Calculated properties

Calculations on CdAs2 [I4122] (at 4.5 GPa) with HSE06@PBE yield a computed energy band gap of 0.80 eV. Experimentally, CdAs2 (I4122) at ambient pressure has a band gap of 1.0 eV (298 K).